| Formula | System | Method | Remark | Quadrupole coupling constant e²qQ/h of ⁷⁵As [MHz] |
|---|---|---|---|---|
| zincblende GaAs | Ga-site Os, charge 0, spin 1/2, about C3v symmetry, nucleus: As with 4 Ga at 2.45 Å, 6.12 Å from the atom with the most spin, mean of 3 alike | PBEsol on HSE06 geometries | sensitive to the k-mesh; rough, as it's sensitive to the k-mesh | 9.98 |